DFT results

r²SCAN gives decohesion between adjacent (110) planes in rhodium aluminide (RhAl) in Pm-3m, no. 221 (separated between two adjacent mixed Rh–Al layers, originally 2.10 Å apart) a rigid decohesion energy at an opening of 0.15 Å of 0.146 J m⁻², a rigid decohesion energy at an opening of 0.3 Å of 0.494 J m⁻², a rigid decohesion energy at an opening of 0.45 Å of 0.935 J m⁻², a rigid decohesion energy at an opening of 0.5 Å of 1.090 J m⁻², a rigid decohesion energy at an opening of 0.6 Å of 1.397 J m⁻² and a rigid decohesion energy at an opening of 0.8 Å of 1.979 J m⁻².
r2SCAN-D4/SMD//B3LYP-D4 predicts that the aqueous oxidation of the Si-H bond of Si(BH3⁻)(SiH3)(OH)-H (a cluster model of silicon with boron) by H2O2 (3 additional explicit water molecules, 1 M etchant, single-step oxidation) (remark: this method missed its lab check; the change with temperature is unreliable; B3LYP-D4 and ωB97M-V disagree, so the saddle may be misplaced) has a log10 of the per-bond transition state theory rate in s⁻¹ at 80 °C in 1 M etchant of 0.8.
transition-state theory on RPBE with PBEsol's prefactor predicts that the Ru monomer on W(110) with a quarter of the first-layer atoms replaced by Cr (remark: not checked against measurements; the slab's magnetism may be an artefact; the added element's arrangement is assumed) has a hop frequency per pathway in the easiest direction at 25 °C of 0.00039 s⁻¹, a hop frequency per pathway in the easiest direction at 100 °C of 0.55 s⁻¹, a hop frequency per pathway in the easiest direction at 250 °C of 2100 s⁻¹ and a hop frequency per pathway in the easiest direction at 400 °C of 210000 s⁻¹.
PBE0-D3(BJ)/SMD//B3LYP-D4 gives aqueous-phase Si–N bond scission by F⁻/NH4⁺ in the SiN_x model cluster Si(NH2)2(OH)-NHSiH3 (3 more waters included explicitly, 1 mol dm⁻³ etchant with its components already associated, proceeds associatively) (remark: this method missed its lab check; in ωB97M-V/SMD it lies below a neighboring minimum, so is no barrier from that side) a free energy of the hydrogen-transfer transition state TS2 with respect to the isolated reactants at 25 °C of 19.8 kJ mol⁻¹ and a free energy of the third activated complex (H transfer) relative to the sum of the individual reactant free energies at 25 °C of -3.5 kJ mol⁻¹.
rev-vdW-DF2//r2SCAN+rVV10 gives the reaction H(g) → H(surface) on rearranged form of bare C54-TiSi2(001), after adsorbing 3.8 H per nm² (1.57 nm² cell) (remark: not checked against measurements) a coverage-averaged reaction energy, 0 → this coverage of -2.57 eV.
harmonic transition-state theory on r2SCAN+rVV10//rev-vdW-DF2 predicts that OH* → H* + O* on Al-terminated Al3Ti(110) (remark: the same calculation in rev-vdW-DF2 missed its lab check on barriers) has a log10(kf/s⁻¹) at 200 °C of 7.7, a log10(kf/s⁻¹) at 300 °C of 8.6, a log10(kf/s⁻¹) at 400 °C of 9.2 and a log10(k_rev/s⁻¹) at 300 °C, per site at unit coverages of 1.9.
r2SCAN+rVV10 predicts that aniline adsorbed on chlorinated rutile TiO2(110), with 2.6 terminal Cl and 2.6 bridging Cl per nm² (coverage 0.87 per nm², intact) has a substrate deformation energy E_def,sub of 0.43 eV, a deformation energy of the adsorbate of 0.09 eV, an adsorbate-surface interaction energy relative to the deformed fragments of -2.21 eV and a nonlocal correlation contribution to the adsorption energy (dispersion) of -0.53 eV.
LC-ωPBE-D3(BJ)/SMD//B3LYP-D4 predicts that the wet-etch step in which aqueous HF2⁻ breaks the Ge-Si bond of the SiGe cluster model GeH(SiH3)F-SiH3 (associative pathway, 3 additional explicit waters, etchant concentration 1 mol/L) (remark: this method missed its lab check; no saddle was found, so a constrained structure stands in for it) has a Gibbs free energy of TS2 (Ge–Si bond cleavage) relative to the separated reactants at 25 °C of 161.8 kJ mol⁻¹.
transition-state theory on optB88-vdW//r2SCAN+rVV10 gives (cyclopentadienyl)trimethoxohafnium adsorbed on a full inhibitor layer of bis(dimethylamino)dimethylsilane (bound by SiMe2(NMe2)2 → SiC6H17N2* + ½ H2; 1.9 per nm²), less one molecule per cell, on bare Ru(0001) (1.57 nm² cell) (remark: not checked against measurements; with estimated vibrations) an activation energy for molecular desorption from the Arrhenius equation at 250 °C of 1.42 eV, a log10 of the rate coefficient for molecular desorption in s⁻¹ at 150 °C of 6.1, a log10 of the rate coefficient for molecular desorption in s⁻¹ at 250 °C of 9.4 and a log10 of the rate coefficient for molecular desorption in s⁻¹ at 350 °C of 11.6.
PBEsol + dilute-defect thermodynamics with r2SCAN vibrations predicts that a platinum vacancy (VPt) in diplatinum silicide (Pt2Si) in I4/mmm, no. 139 (remark: the same calculation in r2SCAN missed its lab check on diffusion in compounds) has a log10 ceq (per lattice site) at 400 °C, stoichiometric composition of -10.0, a lg cd at thermal equilibrium, 400 °C, +0.2 at.% Pt off stoichiometry, cd per lattice site of -13.9 and a lg cd at thermal equilibrium, 400 °C, +0.2 at.% Si off stoichiometry, cd per lattice site of -4.3.
ωB97M(2)//PBE0-D3(BJ) gives the gas-phase reaction Ir(Me-amd)(cod) + H2 → IrH(cod) + HMe-amd (Me-amd: N,N'-dimethylacetamidinato, cod: 1,5-cyclooctadiene) (remark: not checked against measurements) a ΔrH(298 K) of 181.5 kJ mol⁻¹.
r2SCAN ΔSCF predicts that ordered Hf0.5Zr0.5O2 in Pc, no. 7 (polar orthorhombic phase, Hf and Zr in alternate (001) planes, atom: O with 2 Zr at 2.04 to 2.16 Å and 1 Hf at 2.13 Å) (remark: such values missed their lab check) has an O 1s XPS chemical shift vs. the mean of all oxygen sites in the defect-free crystal of -0.22 eV.
LDA gives wurtzite Al0.67Sc0.33N containing 8.33 at.% gallium relative to total cations ((0001) film, in-plane biaxial strain -2%, a single quasi-random Al28Sc16Ga4N48 configuration) (remark: the same calculation in r2SCAN+rVV10 missed its lab check) an ε∞ perpendicular to c of 5.43 and an electronic dielectric constant along [0001] of 5.69.
r2SCAN+rVV10 gives an unsupported (111) nanosheet comprising 3 cationic layers of c-ZrO2 (Fm-3m) (adsorbate-free, no symmetry breaking allowed) (remark: not checked against measurements; keeps its phase only while its symmetry is held) a mean bond distance from surface O to its 3 nearest-neighbor cations of 2.22 angstrom, a Bader partial charge averaged over surface oxygen atoms bridging 3 cations of -1.35 e, a mean bond distance from surface O to its 4 nearest-neighbor cations of 2.19 angstrom and a Bader partial charge averaged over surface oxygen atoms bridging 4 cations of -1.36 e.
PBE0-D3(BJ)//ωB97X-D3(BJ) gives the gas-phase dissociation ZrCl2(NEt2) → ZrCl2 + NEt2 (remark: not checked against measurements) a BDE at 0 K of 4.00 eV.
rev-vdW-DF2 on r2SCAN+rVV10 geometries gives one Ar atom in amorphous SiOCN with 11% H (modelled as Si40O40N18C10H14) (at one cell's lowest site, centred 2.78 Å from the nearest atom of the undisturbed glass, closest contact Ar to H 2.78 Å) (remark: not checked against measurements; the glass is a bond-switching model) a solution energy (relative to the free gas, negative if bound) of -0.27 eV.